At the HSE06 on r2SCAN geometries level, a Zn atom (bonded to 4 O; 3.97 Å from the defect) at interstitial H (charge +1; as a hydroxyl; nearest metals In at 2.6 Å, In at 2.6 Å, Zn at 2.8 Å, Ga at 3.0 Å and Ga at 3.0 Å) in amorphous InGaZnO4 of low density (5.53 g/cm³) (remark: such values missed their lab check; a learned potential made the glass) shows a quadrupole coupling C_Q of ⁶⁷Zn of 23.7 MHz.